zinc in fcc copper at the (111)/(-1-15)[1-10] asymmetric tilt boundary (Σ = 9), substituting for Cu 1.2 Å from the boundary plane, one solute atom per 1.00 nm² by r2SCAN (remark: this method missed its lab check) → ΔE<sub>seg</sub> (bulk Cu substitutional reference, negative = exothermic segregation) -0.06 eV